{"compound": "tetragonal CoFe₅Ga₂", "space_group": "P-4m2", "method": "r2SCAN, for the best-conducting or the mean polarisation", "remark": "above a zero of ε1 at 1.66 eV that is too damped to count", "lowest plasmon energy ħω_p (highest-conductivity or averaged polarization) [eV]": 16.44}
{"compound": "tetragonal NaTeTl", "space_group": "P4/nmm", "method": "HSE06+D3", "formation enthalpy [eV per atom]": -0.7}
{"compound": "rhombohedral Se₈Sn₄Tl(01-18) surface", "space_group": "R-3m", "method": "r2SCAN+rVV10", "surface formation energy [J/m²]": 0.2}
{"compound": "rhombohedral HfO₃Zn", "space_group": "R-3c", "method": "an optimally tuned hybrid (PBE-based)", "optimally tuned short-range exact-exchange fraction [%]": 26.4, "Wannier spread Ω of the orbital used for tuning [Å²]": 1.05}
{"compound": "monoclinic NaSi", "space_group": "C2/c", "method": "r²SCAN", "κL along a at 300 K (BTE, r2SCAN) [W/(m·K)]": 0.75, "b-axis lattice thermal conductivity at 300 K from the Boltzmann transport equation with r2SCAN [W/(m·K)]": 0.60, "c-axis lattice thermal conductivity at 300 K from the Boltzmann transport equation with r2SCAN [W/(m·K)]": 0.72, "κ-weighted median phonon MFP (r2SCAN, BTE, 300 K) [nm]": 5.7, "r2SCAN-BTE orientationally averaged lattice thermal conductivity at 300 K in the isotopically pure limit [W/(m·K)]": 0.73, "4-phonon to total scattering rate ratio for heat-carrying modes (phonon BTE, r2SCAN, 300 K) [%]": 21.0}
{"compound": "Rb2S", "space_group": "Pnma", "method": "r²SCAN", "total magnetic moment per atom [μB per atom]": 0.0}
{"compound": "orthorhombic CuHf₄Pd", "space_group": "Cmmm", "method": "r²SCAN", "bulk modulus B [GPa]": 135}
{"compound": "tetragonal CaCd₂HgSe₄", "space_group": "I-42m", "method": "AMSET without the carriers' screening of phonons (r2SCAN's bands fitted to HSE06's, with spin-orbit coupling)", "electron mobility at 600 K (AMSET) [cm²/Vs]": 59, "n-type PF_max at 600 K calculated with AMSET [μW/(cm K²)]": 2.9, "Seebeck coefficient calculated with AMSET at 600 K and an electron concentration of 10¹⁹ cm⁻³ [uV/K]": -183, "zT_max (n-type, 600 K, assumed κ_lat)": 0.15, "electron mobility μe at 600 K along the second-highest-mobility axis (AMSET) [cm²/Vs]": 57, "polar optical phonon scattering rate of electrons in the pure crystal at 600 K [per ps]": 147.1}
{"compound": "orthorhombic GaTa", "space_group": "Cmcm", "method": "r²SCAN", "transport spin polarization (negative if minority spins dominate) [%]": 0.00, "smallest principal plasma frequency [eV]": 3.03, "largest plasma energy ħω_p along any direction [eV]": 3.59, "resistivity–mean free path product [10⁻¹⁶ Ω m²]": 27.3, "(ρλ)_min (best transport axis) [10⁻¹⁶ Ω m²]": 25.3, "resistivity times electron mean free path along the axis where the product is largest [10⁻¹⁶ Ω m²]": 28.5}
{"compound": "BaZnMoF7", "space_group": "P21/c", "method": "HSE06", "computed smallest valence-to-conduction band separation at the same k-point [eV]": 4.52}
{"compound": "Ni7Cu", "space_group": "Fm-3m", "method": "r2SCAN, for the best-conducting or the mean polarisation", "lowest plasmon energy ħω_p (highest-conductivity or averaged polarization) [eV]": 5.00}
{"compound": "orthorhombic MoNb₈", "space_group": "Fmmm", "method": "r2SCAN+rVV10", "ρ [g/cm^3]": 8.80, "formation energy with respect to competing phases [meV per atom]": 6, "cohesive energy [eV per atom]": 6.71, "electronic density of states at the Fermi level N(EF) [per eV per atom]": 1.19}
{"compound": "cubic AlMn₄V₃", "space_group": "Im-3m", "method": "r2SCAN+rVV10", "highest magnetic moment on any atom [μ_B]": 2.89, "magnetization [T]": 0.44, "absolute value of the spin polarization at EF [%]": 89}
{"compound": "Li2CdGeO4", "space_group": "Pmn21", "method": "r2SCAN+rVV10", "shear modulus of elasticity [GPa]": 37, "E-modulus [GPa]": 97}
{"compound": "Mg2Ga2TeS4", "space_group": "P-3m1", "method": "r2SCAN+rVV10", "remark": "without scattering by electrons; metallic, and in good metals electrons carry most of the heat; the lattice part leaves out scattering by electrons, so may be too high", "κL along a at 300 K (BTE, r2SCAN) [W/(m·K)]": 8.09, "b-axis lattice thermal conductivity at 300 K from the Boltzmann transport equation with r2SCAN [W/(m·K)]": 8.09, "c-axis lattice thermal conductivity at 300 K from the Boltzmann transport equation with r2SCAN [W/(m·K)]": 1.10, "r2SCAN-BTE orientationally averaged lattice thermal conductivity at 300 K in the isotopically pure limit [W/(m·K)]": 5.86, "largest principal value of the r2SCAN BTE lattice thermal conductivity tensor at 300 K [W/(m·K)]": 8.09}
{"compound": "trigonal InSb₂Te", "space_group": "P-3m1", "system": "gap: HSE06, wavelength: 248, period: 100, width: 30, height: 150", "method": "r2SCAN, with independent particles", "film refractive index at 248 nm": 1.66, "film extinction coefficient at 248 nm": 2.58}
{"compound": "CoCO3", "space_group": "R-3c", "method": "r2SCAN+DMFT at 600 K with no U on the anions", "photon energy at which an insulator's DMFT absorption coefficient reaches 5 μm⁻¹ [eV]": 5.1, "DMFT solar absorptance of an insulating film 200 nm thick [%]": 0.00, "optical absorption coefficient α at λ = 633 nm (DMFT) [per μm]": 0.0, "DMFT reflectance at 633 nm [%]": 8, "paramagnetic gap from the DMFT optics calculation [eV]": 3.7}
{"compound": "monoclinic Br₄CsNbO", "space_group": "C2", "method": "HSE06", "total magnetic moment per atom [μB per atom]": 0.0}
{"compound": "delafossite CuO₂Sc", "space_group": "R-3m", "method": "r²SCAN", "largest principal value of the r2SCAN BTE lattice thermal conductivity tensor at 300 K [W/(m·K)]": 28.85}
{"compound": "orthorhombic AlNZr₃", "space_group": "Cmcm", "method": "r²SCAN", "r2SCAN electron-phonon resistivity at 300 K in the lowest-resistivity direction [μΩ cm]": 15.87, "resistivity ratio of the least conductive to the most conductive direction at the r2SCAN level": 7.54, "ρph(77 K) from Ziman's formula with r2SCAN [μΩ cm]": 3.80, "phonon-limited (1/ρ)(dρ/dT) at T = 300 K from r2SCAN [% per K]": 0.389, "τ_Drude (300 K, r2SCAN) [fs]": 11.1, "plasma energy ħω_p (r2SCAN) [eV]": 3.73}
{"compound": "AgGaGeS4", "space_group": "P1", "method": "r²SCAN", "ρ [g/cm^3]": 3.90, "formation energy with respect to competing phases [meV per atom]": 14, "cohesive energy [eV per atom]": 3.58, "observed": "AgGaGeS4 (orthorhombic, Fdd2): density = 3.9726 g/cm³ (X-ray density)"}
{"compound": "CaFe2O4-type CaGa₂O₄", "method": "r2SCAN+rVV10", "frequency of the lowest-lying optical mode [1/cm]": 100, "maximum zone-center phonon frequency with LO-TO splitting [1/cm]": 683, "total bandwidth of hyperbolic dispersion [1/cm]": 173, "wavenumber of the lowest infrared-active vibration [1/cm]": 130}
{"compound": "defect chalcopyrite Al₂CdTe₄", "space_group": "I-4", "method": "r2SCAN with independent particles and HSE06's gap, where absorption reaches 1 per μm", "remark": "by direct transitions alone, 0.25 eV above the indirect gap", "absorption onset (α = 1 μm⁻¹) [eV]": 2.72}
{"compound": "rhombohedral ordered Cd₀.₈Zn₀.₂Te(11-26) surface", "space_group": "R3m", "method": "r²SCAN", "surface formation energy [J/m²]": 0.4}